Simulation summary

crystal; space group; functional; static dielectric constant
trigonal LaAgCdP2; P3m1; r²SCAN; 24.6
Ca5As6P2; C2/m; r²SCAN; 16.3